{"formula": "ferroelectric LiTaO3", "sg": "R3c", "case": "Al on Li's site, in the growth that favours it most, with chemical potentials relative to the elements of -1.86 eV for Al and -1.64 eV for Li", "xc": "r2SCAN with HSE06 band edges", "remark": "not checked against measurements", "formation energy with Fermi level at valence band top (charge +2) [eV]": -8.06, "formation energy with Fermi level in mid gap [eV]": -2.62}
{"formula": "monoclinic As2Se3", "sg": "P21/c, #14", "case": "Hf substituting for As (Hf_As), 4e site, 3 × Se at avg. 2.42 Å, all Δμ = 0 vs. the pure elements", "xc": "hybrid DFT (HSE06)", "remark": "a hybrid suits this metal reservoir poorly; not checked against measurements", "formation energy with Fermi level at valence band top (charge -3) [eV]": 3.45}
{"formula": "zinc-blende indium(III) arsenide", "sg": "#216", "case": "erbium-for-indium substitution, growth conditions chosen to minimise the dopant's formation energy, chemical potentials of -3.56 eV (Er) and -0.72 eV (In) referenced to the elements", "xc": "r2SCAN+rVV10 with HSE06 band edges", "remark": "the guest's 4f shell is frozen; not checked against measurements", "formation energy with Fermi level at valence band top (charge 0) [eV]": 1.62, "formation energy with Fermi level in mid gap [eV]": 1.62}
{"formula": "rhombohedral BaTiO3", "case": "Cu substituting for Ba (Cu_Ba), dopant-favourable growth limit, (Δμ_Cu, Δμ_Ba) = (0, -5.33) eV with respect to the elements", "xc": "r2SCAN with HSE06 band edges", "remark": "not checked against measurements", "formation energy with Fermi level at valence band top (charge +1) [eV]": 0.00, "formation energy with Fermi level at valence band top (charge 0) [eV]": 1.57, "formation energy with Fermi level at valence band top (charge -1) [eV]": 4.22, "formation energy with Fermi level in mid gap [eV]": 1.57}